Relaxed structures from a DFT study of CO adsorbed on Al/Co-terminated CoAl(110) precovered with 11.0 O per nm²

They can include metastable forms and reference structures, such as a clean host or a free molecule. Learned potentials proposed many of the starting structures, and made any amorphous part.

A slab (Al32Co32O10), relaxed in rev-vdW-DF2 with the first 32 atoms held:
74
Lattice="9.8332 0 0 -3.2777 9.2708 0 0 0 22.5" pbc="T T F"
Al 0 0 6
Co 2.458 0 6
Al 4.917 0 6
Co 7.375 0 6
Co -0.819 2.318 6
Al 1.639 2.318 6
Co 4.097 2.318 6
Al 6.555 2.318 6
Al -1.639 4.635 6
Co 0.819 4.635 6
Al 3.278 4.635 6
Co 5.736 4.635 6
Co -2.458 6.953 6
Al 0 6.953 6
Co 2.458 6.953 6
Al 4.917 6.953 6
Co 0.819 1.159 8.007
Al 3.278 1.159 8.007
Co 5.736 1.159 8.007
Al 8.194 1.159 8.007
Al 0 3.477 8.007
Co 2.458 3.477 8.007
Al 4.917 3.477 8.007
Co 7.375 3.477 8.007
Co -0.819 5.794 8.007
Al 1.639 5.794 8.007
Co 4.097 5.794 8.007
Al 6.555 5.794 8.007
Al -1.639 8.112 8.007
Co 0.819 8.112 8.007
Al 3.278 8.112 8.007
Co 5.736 8.112 8.007
Al 0.001 0.031 9.898
Co -0.821 2.334 10.028
Al 1.644 2.315 9.972
Co 4.101 2.299 10.036
Al 6.548 2.331 10.009
Co 0.799 4.625 10.019
Al 3.275 4.611 9.966
Al 8.18 4.636 9.96
Co 2.467 6.942 9.986
Al 0.003 6.961 10.014
Al 4.934 6.966 10.047
Co 7.368 6.957 10.049
Al 1.636 9.263 9.954
Co 5.726 4.674 10.104
Co 4.095 9.237 10.082
Co -0.795 9.262 10.069
Co 0.833 1.078 11.83
Co 5.738 1.083 11.825
Co 2.466 3.427 11.839
Co -0.896 5.786 11.838
Co 1.016 8.053 11.839
Co 7.38 3.538 11.856
Co 3.915 5.754 11.89
Co 6.036 8.427 11.93
Al 0.024 3.41 12.234
Al 4.923 3.453 12.221
Al 1.467 5.671 12.168
Al 3.271 1.087 12.33
Al 8.14 1.254 12.267
Al 3.694 8.094 12.512
Al 6.476 5.819 12.664
O 2.492 6.888 12.946
O 5.125 6.966 12.955
Al -1.202 7.953 13.069
O -2.556 9.066 13.137
O 6.839 0.423 13.221
O 3.707 2.582 13.178
O 8.583 2.679 13.21
O 1.244 4.255 13.21
O 6.147 4.207 13.261
O -1.821 6.356 13.405
O 0.199 8.926 13.411

A slab (Al32Co32O10), relaxed in rev-vdW-DF2 with the first 32 atoms held:
74
Lattice="9.8332 0 0 -3.2777 9.2708 0 0 0 22.5" pbc="T T F"
Al 0 0 6
Co 2.458 0 6
Al 4.917 0 6
Co 7.375 0 6
Co -0.819 2.318 6
Al 1.639 2.318 6
Co 4.097 2.318 6
Al 6.555 2.318 6
Al -1.639 4.635 6
Co 0.819 4.635 6
Al 3.278 4.635 6
Co 5.736 4.635 6
Co -2.458 6.953 6
Al 0 6.953 6
Co 2.458 6.953 6
Al 4.917 6.953 6
Co 0.819 1.159 8.007
Al 3.278 1.159 8.007
Co 5.736 1.159 8.007
Al 8.194 1.159 8.007
Al 0 3.477 8.007
Co 2.458 3.477 8.007
Al 4.917 3.477 8.007
Co 7.375 3.477 8.007
Co -0.819 5.794 8.007
Al 1.639 5.794 8.007
Co 4.097 5.794 8.007
Al 6.555 5.794 8.007
Al -1.639 8.112 8.007
Co 0.819 8.112 8.007
Al 3.278 8.112 8.007
Co 5.736 8.112 8.007
Al 6.555 9.239 9.898
Al 4.92 0.008 9.954
Co -0.811 2.312 10.049
Al 1.622 2.307 10.047
Co 4.087 2.329 9.987
Al 6.552 2.309 10.014
Al -1.624 4.635 9.96
Co 5.757 4.645 10.019
Al 3.281 4.66 9.966
Al 0.007 6.94 10.009
Co 7.377 6.937 10.029
Co 2.455 6.972 10.036
Al 4.911 6.955 9.972
Co 2.461 0.034 10.082
Co 7.352 0.008 10.069
Co 0.83 4.598 10.103
Co 5.54 1.217 11.839
Co 7.453 3.484 11.838
Co 4.091 5.843 11.839
Co 0.818 8.188 11.824
Co 5.723 8.192 11.83
Co 0.519 0.844 11.929
Co 2.642 3.52 11.892
Co -0.824 5.732 11.855
Al 5.089 3.599 12.168
Al 1.633 5.82 12.22
Al 6.532 5.861 12.234
Al -1.583 8.016 12.267
Al 3.286 8.182 12.33
Al 2.866 1.178 12.505
Al 0.081 3.45 12.66
O 1.434 2.303 12.949
O 4.065 2.384 12.949
O 9.114 0.202 13.138
Al 7.76 1.316 13.068
O 5.313 5.015 13.209
O -2.025 6.591 13.21
O 2.851 6.688 13.179
O -0.284 8.849 13.217
O 0.411 5.062 13.258
O 6.359 0.344 13.41
O 8.379 2.914 13.402

A slab (Al32Co32O10), relaxed in rev-vdW-DF2 with the first 32 atoms held:
74
Lattice="9.8332 0 0 -3.2777 9.2708 0 0 0 22.5" pbc="T T F"
Al 0 0 6
Co 2.458 0 6
Al 4.917 0 6
Co 7.375 0 6
Co -0.819 2.318 6
Al 1.639 2.318 6
Co 4.097 2.318 6
Al 6.555 2.318 6
Al -1.639 4.635 6
Co 0.819 4.635 6
Al 3.278 4.635 6
Co 5.736 4.635 6
Co -2.458 6.953 6
Al 0 6.953 6
Co 2.458 6.953 6
Al 4.917 6.953 6
Co 0.819 1.159 8.007
Al 3.278 1.159 8.007
Co 5.736 1.159 8.007
Al 8.194 1.159 8.007
Al 0 3.477 8.007
Co 2.458 3.477 8.007
Al 4.917 3.477 8.007
Co 7.375 3.477 8.007
Co -0.819 5.794 8.007
Al 1.639 5.794 8.007
Co 4.097 5.794 8.007
Al 6.555 5.794 8.007
Al -1.639 8.112 8.007
Co 0.819 8.112 8.007
Al 3.278 8.112 8.007
Co 5.736 8.112 8.007
Al 0 0 9.843
Al 3.277 4.636 9.846
Al 4.916 0 9.962
Al 1.638 2.318 9.989
Al 6.555 2.318 10.047
Al -1.639 4.636 9.962
Al -0.001 6.954 10.047
Al 4.916 6.954 9.988
Co 2.481 0.017 10.083
Co -0.813 2.346 10.083
Co 4.089 2.291 10.08
Co 0.796 4.62 10.08
Co 5.758 4.652 10.08
Co 7.366 6.926 10.083
Co 2.465 6.981 10.08
Co 4.073 9.255 10.083
Co 0.666 0.947 11.798
Co 2.605 3.688 11.8
Co 3.946 5.585 11.8
Co 5.885 8.328 11.798
Co 5.681 1.087 11.867
Co 7.424 3.552 11.867
Co -0.872 5.721 11.867
Co 0.871 8.186 11.867
Al 8.107 1.221 12.35
Al 4.998 3.418 12.34
Al 1.553 5.855 12.341
Al -1.555 8.053 12.348
Al 3.106 1.276 12.59
Al 0.163 3.357 12.591
Al 6.388 5.917 12.589
Al 3.445 7.999 12.59
O 1.636 2.318 12.912
O 4.915 6.956 12.908
O 4.575 1.965 13.244
O 6.226 4.303 13.245
O 0.324 4.972 13.245
O -1.975 6.598 13.25
O 1.977 7.307 13.245
O -0.322 8.933 13.25
O 6.874 0.341 13.251
O 8.525 2.677 13.251

A slab (Al32CCo32O11), relaxed in rev-vdW-DF2 with the first 32 atoms held:
76
Lattice="9.8332 0 0 -3.2777 9.2708 0 0 0 22.5" pbc="T T F"
Al 0 0 6
Co 2.458 0 6
Al 4.917 0 6
Co 7.375 0 6
Co -0.819 2.318 6
Al 1.639 2.318 6
Co 4.097 2.318 6
Al 6.555 2.318 6
Al -1.639 4.635 6
Co 0.819 4.635 6
Al 3.278 4.635 6
Co 5.736 4.635 6
Co -2.458 6.953 6
Al 0 6.953 6
Co 2.458 6.953 6
Al 4.917 6.953 6
Co 0.819 1.159 8.007
Al 3.278 1.159 8.007
Co 5.736 1.159 8.007
Al 8.194 1.159 8.007
Al 0 3.477 8.007
Co 2.458 3.477 8.007
Al 4.917 3.477 8.007
Co 7.375 3.477 8.007
Co -0.819 5.794 8.007
Al 1.639 5.794 8.007
Co 4.097 5.794 8.007
Al 6.555 5.794 8.007
Al -1.639 8.112 8.007
Co 0.819 8.112 8.007
Al 3.278 8.112 8.007
Co 5.736 8.112 8.007
Al -0.038 6.899 9.853
Al 4.927 0.015 10.024
Co -0.775 2.3 10.029
Al 1.669 2.302 10.014
Al 6.587 2.363 9.954
Al 8.18 4.616 9.977
Al 3.256 4.653 10.005
Co 5.704 4.671 10.029
Al 4.891 6.977 10.014
Al -3.255 9.257 10.005
Co 7.375 0.022 10.052
Co 4.117 2.325 10.052
Co 0.821 4.598 10.052
Co 7.339 6.942 10.052
Co 2.43 6.993 10.063
Co -0.774 9.258 10.063
Co -0.797 5.828 11.782
Co 0.585 7.782 11.778
Co 0.955 1.056 11.862
Co 5.897 1.389 11.898
Co 2.504 3.463 11.867
Co 3.954 5.888 11.861
Co 5.707 8.151 11.867
Co 7.399 3.512 11.965
Al 8.307 1.271 12.269
Al 0.012 3.475 12.342
Al 4.984 3.621 12.269
Al 6.549 5.805 12.342
Al 3.398 1.028 12.405
Al 3.114 8.182 12.405
O 1.612 9.234 12.682
O 3.819 2.591 13.107
Al 1.419 5.877 13.137
Al -1.489 7.933 13.136
O 4.447 9.1 13.108
O -0.142 1.896 13.173
O 5.112 5.134 13.173
O 1.338 4.174 13.316
O 6.766 7.289 13.316
O 2.082 0.34 13.361
O 2.903 6.712 13.361
O -0.094 6.821 13.454
C 7.396 3.508 13.701
O 7.395 3.506 14.862

A slab (Al32CCo32O11), relaxed in rev-vdW-DF2 with the first 32 atoms held:
76
Lattice="9.8332 0 0 -3.2777 9.2708 0 0 0 22.5" pbc="T T F"
Al 0 0 6
Co 2.458 0 6
Al 4.917 0 6
Co 7.375 0 6
Co -0.819 2.318 6
Al 1.639 2.318 6
Co 4.097 2.318 6
Al 6.555 2.318 6
Al -1.639 4.635 6
Co 0.819 4.635 6
Al 3.278 4.635 6
Co 5.736 4.635 6
Co -2.458 6.953 6
Al 0 6.953 6
Co 2.458 6.953 6
Al 4.917 6.953 6
Co 0.819 1.159 8.007
Al 3.278 1.159 8.007
Co 5.736 1.159 8.007
Al 8.194 1.159 8.007
Al 0 3.477 8.007
Co 2.458 3.477 8.007
Al 4.917 3.477 8.007
Co 7.375 3.477 8.007
Co -0.819 5.794 8.007
Al 1.639 5.794 8.007
Co 4.097 5.794 8.007
Al 6.555 5.794 8.007
Al -1.639 8.112 8.007
Co 0.819 8.112 8.007
Al 3.278 8.112 8.007
Co 5.736 8.112 8.007
Al 6.593 2.372 9.853
Al 9.809 0.014 10.005
Al 1.664 2.294 10.014
Co 0.851 4.599 10.029
Al 3.299 4.618 10.005
Al -1.626 4.654 9.976
Al -0.033 6.907 9.955
Al 4.886 6.969 10.014
Co 7.33 6.971 10.029
Al 1.628 9.256 10.024
Co 7.329 0.013 10.063
Co -0.784 2.328 10.052
Co 4.125 2.278 10.063
Co 5.734 4.673 10.052
Co 2.438 6.945 10.052
Co -0.82 9.249 10.052
Co 5.971 1.49 11.778
Co 7.352 3.443 11.782
Co 0.848 1.119 11.867
Co 2.601 3.383 11.862
Co 4.05 5.808 11.867
Co 0.657 7.883 11.898
Co 5.601 8.216 11.862
Co -0.846 5.757 11.965
Al 0.007 3.465 12.34
Al 1.569 5.651 12.27
Al 6.542 5.797 12.34
Al -1.751 7.998 12.27
Al 3.442 1.089 12.404
Al 3.158 8.243 12.404
O 4.943 0.038 12.682
O 2.11 0.17 13.107
Al 8.043 1.337 13.138
Al 5.136 3.393 13.138
O 2.736 6.681 13.107
O 1.443 4.137 13.173
O 6.697 7.375 13.173
O -0.212 1.982 13.315
O 5.217 5.096 13.315
O 3.651 2.558 13.362
O 4.473 8.93 13.362
O 6.649 2.45 13.456
C -0.851 5.749 13.701
O -0.856 5.742 14.862

A slab (Al32CCo32O11), relaxed in rev-vdW-DF2 with the first 32 atoms held:
76
Lattice="9.8332 0 0 -3.2777 9.2708 0 0 0 22.5" pbc="T T F"
Al 0 0 6
Co 2.458 0 6
Al 4.917 0 6
Co 7.375 0 6
Co -0.819 2.318 6
Al 1.639 2.318 6
Co 4.097 2.318 6
Al 6.555 2.318 6
Al -1.639 4.635 6
Co 0.819 4.635 6
Al 3.278 4.635 6
Co 5.736 4.635 6
Co -2.458 6.953 6
Al 0 6.953 6
Co 2.458 6.953 6
Al 4.917 6.953 6
Co 0.819 1.159 8.007
Al 3.278 1.159 8.007
Co 5.736 1.159 8.007
Al 8.194 1.159 8.007
Al 0 3.477 8.007
Co 2.458 3.477 8.007
Al 4.917 3.477 8.007
Co 7.375 3.477 8.007
Co -0.819 5.794 8.007
Al 1.639 5.794 8.007
Co 4.097 5.794 8.007
Al 6.555 5.794 8.007
Al -1.639 8.112 8.007
Co 0.819 8.112 8.007
Al 3.278 8.112 8.007
Co 5.736 8.112 8.007
Al 0.001 0 9.85
Al 4.917 0 9.947
Al -1.639 4.636 9.947
Al 3.277 4.634 9.869
Al 1.64 2.32 10.009
Al 6.554 2.318 10.042
Al 0.001 6.952 10.042
Al 4.915 6.95 10.016
Co 2.476 0.014 10.06
Co -0.812 2.338 10.061
Co 4.087 2.292 10.08
Co 0.799 4.617 10.08
Co 5.755 4.654 10.08
Co 7.367 6.933 10.06
Co 2.469 6.977 10.08
Co 4.08 9.256 10.061
Co 0.676 0.958 11.81
Co 5.888 8.326 11.813
Co 5.7 1.059 11.851
Co 7.457 3.544 11.85
Co 2.615 3.699 11.859
Co 3.929 5.557 11.862
Co -0.902 5.728 11.85
Co 0.856 8.212 11.85
Al 8.116 1.218 12.298
Al 5.05 3.382 12.342
Al 1.505 5.889 12.341
Al -1.557 8.059 12.296
Al 3.116 1.312 12.639
Al 0.197 3.376 12.639
Al 6.357 5.895 12.62
Al 3.438 7.959 12.621
O 4.952 7.004 12.947
O 1.6 2.264 12.971
O 6.912 0.319 13.216
O 4.638 1.919 13.246
O 8.554 2.651 13.223
O 6.292 4.262 13.243
O 0.262 5.013 13.246
O -2.005 6.625 13.215
O 1.921 7.353 13.242
O -0.352 8.949 13.223
C 3.275 4.632 13.375
O 3.267 4.625 14.558

A slab (Al32CCo32O11), relaxed in rev-vdW-DF2 with the first 32 atoms held:
76
Lattice="9.8332 0 0 -3.2777 9.2708 0 0 0 22.5" pbc="T T F"
Al 0 0 6
Co 2.458 0 6
Al 4.917 0 6
Co 7.375 0 6
Co -0.819 2.318 6
Al 1.639 2.318 6
Co 4.097 2.318 6
Al 6.555 2.318 6
Al -1.639 4.635 6
Co 0.819 4.635 6
Al 3.278 4.635 6
Co 5.736 4.635 6
Co -2.458 6.953 6
Al 0 6.953 6
Co 2.458 6.953 6
Al 4.917 6.953 6
Co 0.819 1.159 8.007
Al 3.278 1.159 8.007
Co 5.736 1.159 8.007
Al 8.194 1.159 8.007
Al 0 3.477 8.007
Co 2.458 3.477 8.007
Al 4.917 3.477 8.007
Co 7.375 3.477 8.007
Co -0.819 5.794 8.007
Al 1.639 5.794 8.007
Co 4.097 5.794 8.007
Al 6.555 5.794 8.007
Al -1.639 8.112 8.007
Co 0.819 8.112 8.007
Al 3.278 8.112 8.007
Co 5.736 8.112 8.007
Al 0.006 0.022 9.932
Al 1.644 2.336 9.946
Al 3.238 4.589 9.889
Co 2.484 0.016 10.007
Al 4.937 0.007 9.96
Co -0.823 2.336 10.017
Al 6.565 2.316 10.044
Al 8.184 4.642 9.96
Co 7.364 6.948 9.995
Al 0.01 6.976 10.034
Co 4.113 2.296 10.064
Co 0.78 4.644 10.079
Co 5.736 4.648 10.088
Al 4.908 6.942 10.052
Co 2.471 6.96 10.075
Co 4.118 9.245 10.076
Co 0.903 1.196 11.81
Co -0.963 5.826 11.829
Co 5.756 1.063 11.87
Co 2.459 3.488 11.927
Co 7.479 3.521 11.855
Co 3.825 5.395 11.889
Co 0.899 8.222 11.864
Co 6.056 8.24 11.92
Al 8.263 1.151 12.245
Al -1.425 8.281 12.185
Al 1.463 5.872 12.344
Al 5.067 3.361 12.365
Al 6.273 5.776 12.427
Al 3.435 7.96 12.482
O 4.875 6.914 12.774
Al 0.219 3.425 12.939
O -2.348 6.963 12.919
Al 3.127 1.336 13.105
O 7.011 0.284 13.157
O 8.559 2.608 13.214
O 1.964 7.337 13.211
O 4.726 1.926 13.343
O 1.581 2.256 13.349
O 6.335 4.25 13.267
O 0.154 5.125 13.303
C 3.22 4.564 13.388
O -0.271 8.907 13.363
O 3.179 4.515 14.574

A slab (Al32CCo32O11), relaxed in rev-vdW-DF2 with the first 32 atoms held:
76
Lattice="9.8332 0 0 -3.2777 9.2708 0 0 0 22.5" pbc="T T F"
Al 0 0 6
Co 2.458 0 6
Al 4.917 0 6
Co 7.375 0 6
Co -0.819 2.318 6
Al 1.639 2.318 6
Co 4.097 2.318 6
Al 6.555 2.318 6
Al -1.639 4.635 6
Co 0.819 4.635 6
Al 3.278 4.635 6
Co 5.736 4.635 6
Co -2.458 6.953 6
Al 0 6.953 6
Co 2.458 6.953 6
Al 4.917 6.953 6
Co 0.819 1.159 8.007
Al 3.278 1.159 8.007
Co 5.736 1.159 8.007
Al 8.194 1.159 8.007
Al 0 3.477 8.007
Co 2.458 3.477 8.007
Al 4.917 3.477 8.007
Co 7.375 3.477 8.007
Co -0.819 5.794 8.007
Al 1.639 5.794 8.007
Co 4.097 5.794 8.007
Al 6.555 5.794 8.007
Al -1.639 8.112 8.007
Co 0.819 8.112 8.007
Al 3.278 8.112 8.007
Co 5.736 8.112 8.007
Al 4.917 0 9.849
Al 0 0 9.947
Al -1.639 4.635 9.869
Al 3.277 4.636 9.947
Al 1.638 2.319 10.042
Al 6.557 2.32 10.011
Al -0.002 6.951 10.013
Al 4.917 6.953 10.042
Co 7.392 0.014 10.061
Co 4.104 2.339 10.061
Co 9.003 2.293 10.079
Co 5.715 4.617 10.079
Co 0.839 4.654 10.079
Co 2.45 6.933 10.061
Co -2.448 6.978 10.079
Co -0.837 9.257 10.061
Co 5.59 0.952 11.81
Co 0.784 1.06 11.85
Co 4.016 5.727 11.85
Co 0.969 8.323 11.811
Co 2.54 3.544 11.85
Co 7.536 3.705 11.86
Co -0.983 5.564 11.858
Co 5.772 8.212 11.85
Al 3.198 1.217 12.299
Al 0.133 3.383 12.34
Al 6.423 5.888 12.34
Al 3.359 8.056 12.298
Al 8.033 1.311 12.632
Al 5.114 3.374 12.633
Al 1.442 5.896 12.627
Al -1.477 7.961 12.628
O 6.519 2.265 12.96
O 0.038 7.006 12.955
O 1.993 0.322 13.22
O -0.28 1.919 13.243
O 3.639 2.651 13.222
O 1.375 4.261 13.242
O 5.181 5.01 13.243
O 2.917 6.621 13.219
O 6.837 7.352 13.242
O 4.564 8.949 13.222
C -1.639 4.634 13.372
O -1.638 4.635 14.555

A slab (Al32CCo32O11, net moment 4.6 μB), relaxed in rev-vdW-DF2 with the first 32 atoms held:
76
Lattice="9.8332 0 0 -3.2777 9.2708 0 0 0 22.5" pbc="T T F"
Al 0 0 6
Co 2.458 0 6
Al 4.917 0 6
Co 7.375 0 6
Co -0.819 2.318 6
Al 1.639 2.318 6
Co 4.097 2.318 6
Al 6.555 2.318 6
Al -1.639 4.635 6
Co 0.819 4.635 6
Al 3.278 4.635 6
Co 5.736 4.635 6
Co -2.458 6.953 6
Al 0 6.953 6
Co 2.458 6.953 6
Al 4.917 6.953 6
Co 0.819 1.159 8.007
Al 3.278 1.159 8.007
Co 5.736 1.159 8.007
Al 8.194 1.159 8.007
Al 0 3.477 8.007
Co 2.458 3.477 8.007
Al 4.917 3.477 8.007
Co 7.375 3.477 8.007
Co -0.819 5.794 8.007
Al 1.639 5.794 8.007
Co 4.097 5.794 8.007
Al 6.555 5.794 8.007
Al -1.639 8.112 8.007
Co 0.819 8.112 8.007
Al 3.278 8.112 8.007
Co 5.736 8.112 8.007
Al 6.593 2.371 9.842
Al 9.81 0.016 10.002
Al 1.662 2.297 10.011
Co 0.854 4.603 10.034
Al 3.3 4.619 10.002
Al -1.622 4.66 9.972
Al -0.034 6.905 9.951
Al 4.889 6.968 10.011
Co 7.333 6.975 10.034
Al 1.616 9.239 10.014
Co 7.32 0.017 10.09
Co -0.787 2.33 10.064
Co 4.132 2.272 10.09
Co 5.737 4.67 10.064
Co 2.445 6.943 10.058
Co -0.824 9.255 10.057
Co 5.96 1.475 11.768
Co 7.347 3.437 11.771
Co 0.84 1.128 11.868
Co 2.613 3.38 11.861
Co 4.062 5.803 11.868
Co 0.65 7.872 11.903
Co 5.593 8.226 11.861
Co -0.851 5.75 11.974
Al 0.015 3.466 12.343
Al 1.585 5.655 12.281
Al 6.54 5.805 12.343
Al -1.752 8.015 12.281
Al 3.434 1.072 12.432
Al 3.144 8.231 12.432
O 4.937 0.028 12.728
O 2.076 0.195 13.131
O 2.769 6.657 13.131
Al 8.04 1.356 13.183
Al 5.154 3.396 13.182
O 1.454 4.136 13.171
O 6.692 7.384 13.171
O -0.21 1.991 13.329
O 5.225 5.101 13.329
O 3.668 2.556 13.36
O 4.465 8.945 13.361
O 6.657 2.461 13.496
C -0.854 5.745 13.711
O -0.862 5.734 14.872

A slab (Al32Co32O10), relaxed in rev-vdW-DF2 with the first 32 atoms held:
74
Lattice="9.8332 0 0 -3.2777 9.2708 0 0 0 22.5" pbc="T T F"
Al 0 0 6
Co 2.458 0 6
Al 4.917 0 6
Co 7.375 0 6
Co -0.819 2.318 6
Al 1.639 2.318 6
Co 4.097 2.318 6
Al 6.555 2.318 6
Al -1.639 4.635 6
Co 0.819 4.635 6
Al 3.278 4.635 6
Co 5.736 4.635 6
Co -2.458 6.953 6
Al 0 6.953 6
Co 2.458 6.953 6
Al 4.917 6.953 6
Co 0.819 1.159 8.007
Al 3.278 1.159 8.007
Co 5.736 1.159 8.007
Al 8.194 1.159 8.007
Al 0 3.477 8.007
Co 2.458 3.477 8.007
Al 4.917 3.477 8.007
Co 7.375 3.477 8.007
Co -0.819 5.794 8.007
Al 1.639 5.794 8.007
Co 4.097 5.794 8.007
Al 6.555 5.794 8.007
Al -1.639 8.112 8.007
Co 0.819 8.112 8.007
Al 3.278 8.112 8.007
Co 5.736 8.112 8.007
Al 6.595 2.374 9.863
Al -0.026 6.917 9.935
Al 9.81 0.009 10.018
Co -0.785 2.317 10.041
Al 1.657 2.297 10.014
Al -1.636 4.639 9.959
Co 0.852 4.599 10.026
Al 3.294 4.617 10.018
Co 5.724 4.668 10.041
Co 2.449 6.954 10.049
Al 4.891 6.963 10.014
Co 7.329 6.971 10.026
Co -0.815 9.262 10.049
Al 1.636 9.266 10.022
Co 7.341 0.001 10.076
Co 4.11 2.286 10.076
Co 5.967 1.484 11.782
Co 7.36 3.455 11.807
Co -0.843 5.761 11.816
Co 0.847 1.13 11.872
Co 2.509 3.424 11.879
Co 4.061 5.811 11.872
Co 0.656 7.881 11.891
Co 5.67 8.142 11.879
Al 1.605 5.708 12.233
Al -1.709 8.051 12.233
Al -0.07 3.437 12.344
Al 6.541 5.715 12.344
Al 3.448 1.105 12.416
Al 3.17 8.255 12.416
O 4.935 0.026 12.722
O 2.099 0.215 13.123
Al 8.041 1.322 13.123
Al 5.122 3.386 13.122
O 2.781 6.685 13.123
O 1.262 4.264 13.18
O 6.877 7.247 13.18
O -0.207 1.951 13.331
O 3.6 2.605 13.343
O 5.186 5.09 13.331
O 4.534 8.898 13.344
O 6.629 2.422 13.463
